Calculated properties

With RPBE, we obtain for C diffusion along the Σ27 (115)[1-10] symmetric tilt grain boundary in fcc Cu (remark: the same calculation in r2SCAN missed its lab check) a segregation energy from the energetically most favorable site in bulk copper (negative if exothermic) of -0.41 eV. With DFT (r2SCAN), we obtain for F diffusion along the coincidence interface of Cu(111) with Si-terminated 3C-SiC(111) (matched at 13:9 surface cells, rotated by 13.9°, SiC strained by -1.4% and -1.4%) (remark: this method missed its lab check; an idealized interface) a segregation energy from the energetically most favorable site in bulk copper (negative if exothermic) of -2.40 eV. Calculations on Al diffusion along the coincidence interface of Cu(111) with Ta-terminated trigonal Ta2N(0001) (matched at 13:9 surface cells, rotated by 13.9°, Ta2N strained by -1.2% and -1.2%) with DFT (PBEsol) (remark: the same calculation in r2SCAN missed its lab check; an idealized interface) yield a segregation energy from the energetically most favorable site in bulk copper (negative if exothermic) of -0.10 eV. With DFT (r2SCAN), we obtain for Ti transport along the coincidence interface of Cu(111) with β-Si<sub>3</sub>N<sub>4</sub>(0001) (matched at 9:1 surface cells, rotated by 0°, Si3N4 strained by -0.3% and -0.3%) (remark: this method missed its lab check; an idealized interface) a segregation energy from the energetically most favorable site in bulk copper (negative if exothermic) of -0.85 eV. With DFT (r2SCAN), we obtain for O diffusion along the coincidence interface of Cu(111) with N-terminated WC-type TaN(0001) (matched at 4:3 surface cells, rotated by 30°, TaN strained by -0.6% and -0.6%) (remark: this method missed its lab check; an idealized interface) a segregation energy from the energetically most favorable site in bulk copper (negative if exothermic) of -0.20 eV. With RPBE+D4, we obtain for O diffusion along the coincidence interface of Cu(111) with two sheets of graphene (matched at 12:13 surface cells, rotated by 16.1°, graphene strained by -1.5% and -1.5%) (remark: the same calculation in r2SCAN missed its lab check; an idealized interface) a segregation energy from the energetically most favorable site in bulk copper (negative if exothermic) of -1.93 eV. Calculations on diffusion of B along the coincidence interface between Cu(111) and N-terminated TiN(111) (matched at 4:3 surface cells, rotated by 30°, TiN strained by -2.4% and -2.4%) with DFT (PBEsol) (remark: the same calculation in r2SCAN missed its lab check; an idealized interface) yield a segregation energy from the energetically most favorable site in bulk copper (negative if exothermic) of -1.49 eV.